{"compound": "KAgSe", "space_group": "No. 62", "method": "r2SCAN+rVV10", "K0 [GPa]": 42}
{"compound": "La2ZnSi3", "space_group": "P-6m2", "method": "r²SCAN", "K0 [GPa]": 82}
{"compound": "Mn2O3 (manganic oxide)", "space_group": "No. 71", "method": "r²SCAN", "K0 [GPa]": 168, "expt.": "Mn2O3 (phase not stated): bulk modulus 169.1 GPa"}
{"compound": "Hf2VN3", "space_group": "No. 12", "method": "r²SCAN", "K0 [GPa]": 256}
{"compound": "Zn2Mo3O8", "space_group": "No. 160", "system": "no spin", "method": "r²SCAN", "K0 [GPa]": 153}
{"compound": "CsRbSe", "space_group": "Pnma", "method": "r2SCAN+rVV10", "K0 [GPa]": 17}
{"compound": "Li3WO3F3", "space_group": "No. 11", "method": "r2SCAN+rVV10", "K0 [GPa]": 63}
{"compound": "ScNiAl2", "space_group": "No. 63", "method": "GGA-PBE", "K0 [GPa]": 106}
{"compound": "L12 NbRh3", "system": "no spin", "method": "r²SCAN", "K0 [GPa]": 274}
{"compound": "B19 WIr", "method": "GGA-PBE", "K0 [GPa]": 335}
{"compound": "ZnPdF6", "space_group": "No. 148", "method": "r2SCAN+rVV10", "K0 [GPa]": 52}
{"compound": "TaPt3", "space_group": "No. 194", "method": "GGA-PBE", "K0 [GPa]": 262}